Calculated properties

compound, space group, case, method, remark, result, measured
rhombohedral GaAl₇P₈, R3m, -, LDA, -, calculated largest Eg near the Fermi energy 1.413 eV; calculated HOMO-LUMO energy gap ΔEHL 1.413 eV, -
In4AlGaAs6, Cm, -, RPBE, doubtful: it includes the strain energy of another functional's geometry, mixing energy relative to In₂GaAs₃ and In₂AlAs₃ in the Imm2 structure 0.958 meV/atom, -
orthorhombic ZrTiO₄ (zirconium titanate), Pmn2₁, "(100) facet, 3.9 Å thick", PBEsol, -, electron affinity 3.38 eV, -
orthorhombic In₂TeS, Pmn2₁, "(100) facet, 8.5 Å thick", PBEsol, -, electron affinity 4.21 eV, -
trigonal InGaPSb, P3m1, "(11-20) facet, 4.2 Å thick", PBEsol, -, nearest-neighbor distance averaged over all atoms 2.423 angstrom; height difference between the highest and lowest nuclei in the film 2.854 angstrom; shortest interatomic distance d_min 2.303 angstrom, -
CuPt-type Ga₂AsSb, -, -, PBE, doubtful: it includes the strain energy of another functional's geometry, formation energy -0.21 eV atom⁻¹, -
alpha-gallia, R-3c, "(0001) facet, 4.5 Å thick", rSCAN, -, electron affinity 3.55 eV, Ga2O3 (β): electron affinity 4 eV (bulk)
orthorhombic Hf₂Zr₂NbC₃N₂, Imm2, -, rSCAN, doubtful: it includes the strain energy of another functional's geometry, formation energy -1.41 eV atom⁻¹, -